Simulation summary

compound	space group	case	method	remark	result
wurtz-stannite CdAg2SiS4	-	Mg atom occupying an Ag lattice site, 1 in 8	DFT-PBEsol	-	substitutional energy -0.90 eV
AlPdZr2(110) slab	P4/mmm	8.5 Å film	DFT (r2SCAN)	-	E_surf 1.65 J/m^2
TaZr4C4(100) slab	I4/m	3.6 Å film	DFT-PBEsol	-	E_surf 2.70 J/m^2
Ta2V2GeSi	P4mm	Al substituting for Ge, 1 in 4	DFT-PBEsol	-	density of states within about 0.4 eV of the Fermi energy 0.524 states/eV per atom
PdAu9Ag2	P4/mmm	Pt substituting for Au (site 3 of 4), 1 in 36	DFT-PBEsol	-	substitutional energy 0.19 eV
CoRuSc2(110) slab	Fm-3m	4.4 Å film	DFT-PBEsol	-	E_surf 1.92 J/m^2
Zr6RhSb2	P31m	neutral Zr vacancy (13-fold site), 27-atom cell	DFT (r2SCAN)	-	density of states within about 0.4 eV of the Fermi energy 0.874 states/eV per atom
AlFe2	-	(0001)-oriented film, about 10 Å thick ({111} on the underlying cubic axes)	DFT (r2SCAN)	-	density of states within about 0.2 eV of the Fermi energy 0.612 states/eV per atom; DOS spin polarization near EF -34.56 %; maximum site-projected spin moment 2.570 Bohr magnetons
w-boron nitride	-	Cr atom occupying a B lattice site, 1 in 24	HSE06+SOC	-	calculated HOMO-LUMO gap 2.075 eV; cell spin magnetic moment 2.997 Bohr magnetons; maximum site-projected spin moment 2.716 Bohr magnetons; largest magnitude of the atomic orbital moment μL 0.883 Bohr magnetons
Ni2BaGe	R-3m	Ag atom occupying a Ni lattice site, 1 in 16	DFT (r2SCAN)	-	a 4.153 Å; cell parameter along the c axis 16.71 Å; average of the 6 shortest interatomic distances from the doping site 2.603 Å; relative change in volume per atom 1.694 %
SiGeC2	Pmn21	-	WC	doubtful: it includes the strain energy of another functional's geometry	formation energy referenced to the P42/mnm phases of SiC and GeC 17.07 meV atom⁻¹
Ta5B2P	Fmmm	Sn atom occupying a Ta lattice site (4-fold site), 1 in 20	DFT-PBEsol	-	substitutional energy 4.01 eV
hexagonal hafnium diboride	-	W atom occupying a Hf lattice site, 1 in 8	TM	-	substitutional energy 2.70 eV
ZrSe3 (zirconium triselenide)	P21/m	Mg atom occupying a Se lattice site (site 1 of 3), 1 in 24	r2SCAN+rVV10	-	a 5.293 Å; unit cell dimension b 3.756 Å; cell parameter along the c axis 9.592 Å; average distance from the dopant site to its nearest neighbor 2.534 Å; relative change in volume per atom -1.468 %
SnZn4GeO8	C2/m	neutral Sn-on-Zn antisite (6-fold site), 28-atom cell	hybrid DFT (HSE06)	-	calculated largest Eg near the Fermi energy 1.358 eV; calculated HOMO-LUMO gap 1.182 eV
CrW3B4(100) slab	Imm2	6.1 Å film	SevenNet-0 (machine-learned potential)	-	E_surf 2.66 J/m^2
ScY2N3(010) slab	Immm	4.8 Å film	hybrid DFT (HSE06)	-	calculated energy gap 1.57 eV
Ru3Cr	P63/mmc	-	hybrid DFT (HSE06)	-	atomic volume 12.8 A^3/atom
Ru2CoAg	P3m1	(11-20) surface, 5.4 Å film	DFT (r2SCAN)	-	density of states within about 0.2 eV of the Fermi energy 0.914 states/eV per atom; DOS spin polarization near EF -0.98 %; maximum site-projected spin moment 2.115 Bohr magnetons
GaInCu2Se2Te2(100) slab	C2	11.8 Å film	hybrid DFT (HSE06)	-	E_surf 0.58 J/m^2
Ca2Ag2CoO2S2	I4/mmm	-	MACE-MPA-0 (machine-learned potential)	-	atomic volume 16.1 A^3/atom
CaGeO3 (calcium metagermanate)	R-3	(11-20) face, 7.7 Å film	hybrid DFT (HSE06)	-	calculated energy gap 4.37 eV
SiO2	Ibam	Ir substituting for Si (site 1 of 2), 16.7% Ir	DFT (r2SCAN)	-	cell spin magnetic moment 1 Bohr magnetons; maximum site-projected spin moment 0.468 Bohr magnetons
Al2Co3Mo3(10-10) slab	R32	6.0 Å film	SOGGA	doubtful: it includes the strain energy of another functional's geometry	E_surf 2.69 J/m^2
Sn3ZnIr4Sr2	P-4m2	-	DFT (LDA)	-	density of states within about 0.4 eV of the Fermi energy 0.423 states/eV per atom
In6Co4Ca(001) slab	I-42m	4.8 Å film	PBEsol+DMFT	-	long-time d-shell moment in the paramagnet (maximum over sites) 0.740 Bohr magnetons; max. instantaneous d moment 1.548 Bohr magnetons; effective mass enhancement 2.115
Hg3CdMgS5(11-20) slab	R3m	8.3 Å film	hybrid DFT (HSE06)	-	IP 6.37 eV
Mn2WMoV12	I4/mmm	-	rMS-RPBEl	-	density of states within about 0.4 eV of the Fermi energy 1.227 states/eV per atom
Al2Ti6N	P-3m1	neutral Al-on-Ti antisite, 27-atom cell, from the pure elements	hybrid DFT (HSE06)	doubtful: it includes the strain energy of another functional's geometry	E_f 0.25 eV
In5La3	Cmcm	Sn atom occupying an In lattice site (site 3 of 3), 1 in 20	DFT (r2SCAN)	-	a 10.49 Å; unit cell dimension b 8.484 Å; cell parameter along the c axis 10.63 Å; average of the 10 shortest interatomic distances from the doping site 3.371 Å; relative change in volume per atom -0.088 %
AlYSi	P31m	neutral Si vacancy defect (next to 3 Al and 6 Y), 27-atom cell, from the pure elements	hybrid DFT (HSE06)	doubtful: it includes the strain energy of another functional's geometry	E_f 2.24 eV
CrB-type vanadium monoboride(100) slab	-	7.5 Å film	hybrid DFT (HSE06)	-	work function Φ 3.96 eV